At the PBE+D3 level, the (001) surface of clinopyroxene MgGeO3 in C2/c (10.2 Å film) shows an IP of 6.32 eV.
According to WC, the (110) surface of rock-salt CsCl in Fm-3m (17.5 Å film) has an IP of 5.23 eV. Experimentally, CsCl (Pm-3m) has an ionisation energy of 7.71 eV (photoelectric threshold).
At the DFT (PBEsol) level, a (110) thin film of CsI (about 10 Å thick, with thallium in place of the outermost cesium) shows an IP of 5.69 eV.
At the DFT (PBE) level, orthorhombic InGa2N3 (1 0 0) in Cmc21 (d_slab = 10.0 Å) shows an IP of 6.06 eV.
At the SCAN level, beta-Ge3N4 (0001) in P63/m (d_slab = 7.8 Å) shows an IP of 6.21 eV.
At the PW91 level, orthorhombic Au2O3 (0 1 0) in Fdd2 (d_slab = 13.0 Å) shows an IP of 6.48 eV.
According to HSEsol, a nanosheet of monoclinic Pd2TeSe3 in P21 (2 monolayers) (remark: doubtful) has an IP of 5.41 eV.
According to DFT (PBEsol), trigonal CdZn2SSe2 (11-20) in P3m1 (d_slab = 8.1 Å) has an IP of 5.81 eV.
At the DFT (PBEsol) level, orthorhombic ScInAlN3 (0 1 0) in Imm2 (d_slab = 8.9 Å) shows an IP of 4.41 eV.
At the DFT (r2SCAN) level, tetragonal ThOS (1 0 0) in P4/nmm (d_slab = 5.9 Å) shows an IP of 5.54 eV.
According to HSE06@PBE, alpha-GeTe (11-20) in R3m (d_slab = 10.4 Å) has an IP of 4.80 eV.
According to PBE+D4, a nanosheet of Bi2Se3 has an IP of 5.92 eV.
At the DFT (PBE) level, scheelite-type ZrGeO4 (0 0 1) (d_slab = 13.2 Å) shows an IP of 7.51 eV.
According to DFT (PBEsol), monoclinic InGaS3 (0 1 0) in Cm (d_slab = 5.8 Å) has an IP of 6.24 eV.
At the DFT-LDA level, anatase HfO2 (1 1 0) in I41/amd (d_slab = 4.2 Å) shows an IP of 5.70 eV.
According to DFT (r2SCAN), orthorhombic Ga2AlNP2 (1 0 0) in Imm2 (d_slab = 7.2 Å) has an IP of 5.28 eV.
At the DFT (PBEsol) level, a nanosheet of In3Ga3Se2STe3 (remark: doubtful) shows an IP of 4.79 eV.
According to DFT-LDA, tetragonal Al5P4As (1 0 0) in I-4 (d_slab = 13.2 Å) has an IP of 5.03 eV.
According to DFT (PBE), a (11-20) film of Ga3Al2Sb5 (about 9 Å thick ({110} on the underlying cubic axes), with P for the outermost Sb) has an IP of 4.96 eV.
According to DFT (PBEsol), cotunnite-type SrH2 (0 0 1) in Pnma (d_slab = 7.2 Å) has an IP of 4.33 eV.
According to DFT (PBEsol), tetragonal Cu2HgI4 (1 0 1) (d_slab = 16.2 Å) has an IP of 5.16 eV.
At the DFT-LDA level, trigonal InAl2N2As (11-20) in P3m1 (d_slab = 5.2 Å) shows an IP of 4.93 eV.
At the HSE06@PBE level, rhombohedral SnGeSSe (11-20) in R3m (d_slab = 6.0 Å) shows an IP of 4.64 eV.
According to DFT-LDA, monoclinic LiAsSe2 (1 1 0) in C2/m (d_slab = 10.8 Å) has an IP of 5.30 eV.
According to HSEsol, a nanosheet of monoclinic BiSbTe3 in P21/m (2 monolayers) has an IP of 5.09 eV.
At the PBE+SOC level, a nanosheet of CdPO3 shows an IP of 7.72 eV.
At the revTPSS level, a nanosheet of monoclinic ZrSn3S8 in C2/m (number of layers: 1) shows an IP of 6.69 eV.
At the DFT (PBE) level, the (10-10) surface of Pb3STe2 in P-3m1 (3.9 Å film) shows an IP of 4.12 eV.
At the DFT (PBEsol) level, the (010) surface of AlIn5As6 in Cm (19.1 Å film) shows an IP of 4.92 eV.
At the DFT (PBEsol) level, the (11-20) surface of In4GaP3As2 in R3m (8.3 Å film) shows an IP of 5.12 eV.
According to DFT (PBEsol), orthorhombic Pb2OFCl (1 1 0) in Cmme (d_slab = 10.6 Å) has an IP of 5.69 eV.
At the PBEsol+D3(BJ) level, a (001) thin film of RbF (about 11 Å thick, with potassium in place of the outermost rubidium) shows an IP of 5.85 eV.